niobium molybdenum iridium oxide (Nb$_{2}$MoIrO$_{8}$) (Imm2) by MS1 -> E$_{form}$ -2.04 eV per atom
InSbTe$_{3}$ (Cm) by HSE06+D3(BJ) (remark: doubtful: it includes the strain energy of another functional's geometry) -> total energy with respect to the Cmc21-ordered phase 7.774 meV per atom
vanadium gallium silicide (V$_{2}$GaSi) (P6$_{3}$/mmc) by PET-OMAD-S (machine-learned potential) -> atomic volume 14.7 Å³/atom
gold hydride (AuH) (P6$_{3}$mc) by optB88-vdW -> DOS within ~0.2 eV of E$_{F}$ 0.073 states/eV per atom
A15 V$_{3}$Pd (Pm$\bar{3}$n), applied [001]–[110] shear of +1.12% by HSE -> computed band gap 0.00 eV; vs measured: unstrained V3Pd (A15, Pm-3n): band gap = 0 eV (a metal, no gap)
elemental fluorine (R$\bar{3}$m), external pressure of 2 GPa by HSE06+D3 (remark: doubtful: two programs disagree under rVV10) -> electron effective mass m* 1.38 m₀
ordered Mg$_{0.2}$Zn$_{0.8}$S$_{0.2}$Se$_{0.8}$ (R3m) by r²SCAN -> a 4.000 angstrom, unit-cell parameter c 49.19 angstrom, calculated density 4.633 g cm⁻³, mean NN distance 2.428 angstrom
Rh4Zn3Sn (I4/mmm) by optB86b-vdW -> computed band gap 0.00 eV